Simulation summary

Y-doped wurtzite ZnO with Y on 8.33% of cation sites and charge-compensating vacancies on 4.17% of cation sites, stress-free, one quasi-random Zn42Y4O48 cell / DFT (r2SCAN) (remark: not checked against measurements) / piezoelectrically stiffened longitudinal sound velocity along the c axis 5.89 km s⁻¹
AlN (wurtzite), Sc content 12.5% of cation sites, stress-free, one quasi-random Al42Sc6N48 cell / DFT (LDA) / piezoelectrically stiffened longitudinal sound velocity along the c axis 9.94 km s⁻¹
ZnO (wurtzite), Mg content 25% of cation sites, stress-free, one quasi-random Zn36Mg12O48 cell / DFT (LDA) (remark: not checked against measurements) / piezoelectrically stiffened longitudinal sound velocity along the c axis 6.80 km s⁻¹
wurtzite GaN with Ti on 18.8% of the cation sites and compensating vacancies on 6.25% of the cation sites, stress-free, one quasi-random Ga36Ti9N48 cell / r²SCAN+rVV10 (remark: not checked against measurements) / piezoelectrically stiffened longitudinal sound velocity along the c axis 7.51 km s⁻¹
wurtzite GaN with B on 6.25% of the cation sites, stress-free, one quasi-random Ga45B3N48 cell / DFT (LDA) (remark: not checked against measurements) / piezoelectrically stiffened longitudinal sound velocity along the c axis 8.31 km s⁻¹
Ca and Zr co-doped wurtzite AlN (8.33% and 8.33% of cation sites, respectively), (0001) film at +2% biaxial strain, one quasi-random Al40Ca4Zr4N48 cell / r²SCAN+rVV10 (remark: not checked against measurements) / piezoelectrically stiffened longitudinal sound velocity along the c axis 9.20 km s⁻¹
wurtzite GaN with Gd on 50% of the cation sites, stress-free, one quasi-random Ga24Gd24N48 cell / DFT-PBEsol (remark: not checked against measurements) / piezoelectrically stiffened longitudinal sound velocity along the c axis 5.16 km s⁻¹
AlN (wurtzite), In content 25% of cation sites, stress-free, one quasi-random Al36In12N48 cell / DFT (r2SCAN) / piezoelectrically stiffened longitudinal sound velocity along the c axis 8.96 km s⁻¹
wurtzite AlN with Be on 4.17% of the cation sites and Ge on 4.17% of the cation sites, stress-free, one quasi-random Al44Be2Ge2N48 cell / hybrid DFT (HSE06) / piezoelectrically stiffened longitudinal sound velocity along the c axis 10.95 km s⁻¹
wurtzite Al0.83Sc0.17N with In on 2.08% of the cation sites, stress-free, one quasi-random Al39Sc8InN48 cell / DFT-PBEsol / piezoelectrically stiffened longitudinal sound velocity along the c axis 9.39 km s⁻¹
wurtzite GaN with Lu on 8.33% of the cation sites, (0001) film at +1% biaxial strain, one quasi-random Ga44Lu4N48 cell / r²SCAN+rVV10 (remark: not checked against measurements) / piezoelectrically stiffened longitudinal sound velocity along the c axis 7.21 km s⁻¹
wurtzite GaN with Ca on 8.33% of the cation sites and Zr on 8.33% of the cation sites, (0001) film at -2% biaxial strain, one quasi-random Ga40Ca4Zr4N48 cell / DFT (LDA) (remark: not checked against measurements) / piezoelectrically stiffened longitudinal sound velocity along the c axis 7.56 km s⁻¹
Li and Si co-doped wurtzite GaN (2.08% and 4.17% of cation sites, respectively), stress-free, one quasi-random Ga45Si2LiN48 cell / DFT (r2SCAN) (remark: not checked against measurements) / piezoelectrically stiffened longitudinal sound velocity along the c axis 8.18 km s⁻¹
wurtzite GaN with Ca on 25% of the cation sites and Ge on 25% of the cation sites, stress-free, one quasi-random Ga24Ca12Ge12N48 cell / DFT (r2SCAN) (remark: not checked against measurements) / piezoelectrically stiffened longitudinal sound velocity along the c axis 7.03 km s⁻¹
BeO (wurtzite), Mg content 8.33% of cation sites, stress-free, one quasi-random Be44Mg4O48 cell / DFT (r2SCAN) (remark: not checked against measurements) / piezoelectrically stiffened longitudinal sound velocity along the c axis 11.80 km s⁻¹
Sr and Hf co-doped wurtzite AlN (25% and 25% of cation sites, respectively), stress-free, one quasi-random Al24Sr12Hf12N48 cell / hybrid DFT (HSE06) / piezoelectrically stiffened longitudinal sound velocity along the c axis 5.60 km s⁻¹